Calculated properties

crystal & space group & theory & lowest optical phonon at the zone centre (negative if imaginary) [cm⁻¹] & mean lattice thermal conductivity at 300 K [W/(m K)] & lattice thermal conductivity across the c axis at 300 K [W/(m K)] & lattice thermal conductivity along the c axis at 300 K [W/(m K)] & mean lattice thermal conductivity at 300 K with a single isotope of each element [W/(m K)] \\
\hline
trigonal ordered In$_{0.125}$Al$_{0.875}$N & P3m1, no. 156 & DFT-r2SCAN & 67.15 & 114.3 & 155.2 & 32.59 & 114.8 \\